DFT results

Cu3TaTe4 (P-43m), gap: own, wavelength: 589, thickness: 500 | r²SCAN with independent particles and HSEsol's gap | spread of the onset of absorption between polarisations 0.00 eV | absorption coefficient at 589 nm 0.00 per μm | limiting solar efficiency of a film 500 nm thick 11.1 % | electronic permittivity by independent particles 8.99
MnNiCuO4 (Imma) | r²SCAN+U with independent particles and r²SCAN+U's gap | spread of the onset of absorption between polarisations 0.09 eV | electronic permittivity by independent particles 7.86 | absorption coefficient at 589 nm 5.12 per μm | limiting solar efficiency of a film 30 nm thick 8.91 %
Ga2Te5 (C2/m) | r²SCAN with independent particles and HSE06's gap | spread of the onset of absorption between polarisations 0.26 eV | electronic permittivity by independent particles 13.94 | limiting solar efficiency of a film 500 nm thick 14.8 % | absorption coefficient at 589 nm 30.18 per μm
Al2Se5 (C2/m) | r²SCAN with independent particles and HSE06's gap | spread of the onset of absorption between polarisations 0.51 eV | electronic permittivity by independent particles 8.75 | limiting solar efficiency of a film 500 nm thick 11.6 % | absorption coefficient at 589 nm 0.00 per μm
In4Se3 (Pnnm) | r²SCAN with independent particles and HSE06's gap | spread of the onset of absorption between polarisations 0.78 eV | electronic permittivity by independent particles 12.32 | limiting solar efficiency of a film 500 nm thick 17.3 % | absorption coefficient at 589 nm 21.90 per μm
CuAlTe2 (I-42d) | r²SCAN+rVV10 with independent particles and HSE06's gap | spread of the onset of absorption between polarisations 0.07 eV | electronic permittivity by independent particles 8.04 | limiting solar efficiency of a film 500 nm thick 14.6 % | absorption coefficient at 589 nm 0.00 per μm
Ta2ThO7 (C2/m), gap: G0W0, wavelength: 589, thickness: 500 | r²SCAN with independent particles and G0W0's gap | spread of the onset of absorption between polarisations 0.39 eV | absorption coefficient at 589 nm 0.00 per μm | limiting solar efficiency of a film 500 nm thick 0.0 % | electronic permittivity by independent particles 4.47 | Abbe number 38.9
GeSi7 (P-43m), gap: HSE06, wavelength: 589, thickness: 500 | r²SCAN with independent particles and HSE06's gap | spread of the onset of absorption between polarisations 0.00 eV | absorption coefficient at 589 nm 0.27 per μm | limiting solar efficiency of a film 500 nm thick 6.2 % | electronic permittivity by independent particles 11.31
orthorhombic LaScO3 (Pnma), gap: HSE06, wavelength: 589, thickness: 500 | r²SCAN with independent particles and HSE06's gap | spread of the onset of absorption between polarisations 0.21 eV | absorption coefficient at 589 nm 0.00 per μm | limiting solar efficiency of a film 500 nm thick 0.0 % | electronic permittivity by independent particles 4.17 | Abbe number 42.2
SbSe2 (C2/m), gap: HSE06, wavelength: 589, thickness: 500 | r²SCAN with independent particles and HSE06's gap | spread of the onset of absorption between polarisations 0.34 eV | absorption coefficient at 589 nm 18.33 per μm | limiting solar efficiency of a film 500 nm thick 27.1 % | electronic permittivity by independent particles 12.55
Ba3BP3O12 (Ibca), gap: HSE06, wavelength: 589, thickness: 500 | r²SCAN with independent particles and HSE06's gap | spread of the onset of absorption between polarisations 0.46 eV | absorption coefficient at 589 nm 0.00 per μm | limiting solar efficiency of a film 500 nm thick 0.0 % | electronic permittivity by independent particles 2.65 | Abbe number 74.4
hexagonal YGaO3 (P63cm), gap: HSE06, wavelength: 589, thickness: 500 | r²SCAN with independent particles and HSE06's gap | spread of the onset of absorption between polarisations 0.14 eV | absorption coefficient at 589 nm 0.00 per μm | limiting solar efficiency of a film 500 nm thick 0.0 % | electronic permittivity by independent particles 3.64 | Abbe number 43.3
Al2MgGeN4 (Pmn21), gap: HSE06, wavelength: 589, thickness: 500 | r²SCAN with independent particles and HSE06's gap | spread of the onset of absorption between polarisations 0.16 eV | absorption coefficient at 589 nm 0.00 per μm | limiting solar efficiency of a film 500 nm thick 0.0 % | electronic permittivity by independent particles 4.17 | Abbe number 37.7
DySb3S6 (P21/m) | r²SCAN+rVV10 with independent particles and HSE06's gap | spread of the onset of absorption between polarisations 0.20 eV | electronic permittivity by independent particles 11.67 | absorption coefficient at 589 nm 11.46 per μm
chalcopyrite GaCuS2 | r²SCAN+rVV10 with independent particles and HSE06's gap | spread of the onset of absorption between polarisations 0.12 eV | electronic permittivity by independent particles 6.67 | limiting solar efficiency of a film 500 nm thick 15.9 % | absorption coefficient at 589 nm 0.00 per μm; vs measured: electronic permittivity = 6.15 (chalcopyrite)
HfH2Te (R3m), gap: HSE06, wavelength: 1550, thickness: 500 | r²SCAN+rVV10 with independent particles and HSE06's gap | spread of the onset of absorption between polarisations 0.14 eV | absorption coefficient at 1550 nm 0.00 per μm | limiting solar efficiency of a film 500 nm thick 15.9 % | electronic permittivity by independent particles 15.96